{"compound": "Cd3ZnTe4", "space_group": "P-43m", "method": "the Wannier-Mott model (on r2SCAN's masses and permittivity)", "remark": "by the Wannier-Mott model", "theoretical exciton binding energy included in the optical gap [eV]": 0.02}
{"compound": "ilmenite-type TiSnO3", "space_group": "R-3", "method": "the Wannier-Mott model (on r2SCAN's masses and permittivity)", "remark": "by the Wannier-Mott model", "theoretical exciton binding energy included in the optical gap [eV]": 0.17}
{"compound": "SiC", "space_group": "I4cm", "method": "the Wannier-Mott model (on r2SCAN's masses and permittivity)", "remark": "by the Wannier-Mott model", "theoretical exciton binding energy included in the optical gap [eV]": 0.08}
{"compound": "Sc2S3", "space_group": "Fddd", "method": "the Wannier-Mott model (on r2SCAN's masses and permittivity)", "remark": "by the Wannier-Mott model", "theoretical exciton binding energy included in the optical gap [eV]": 0.06}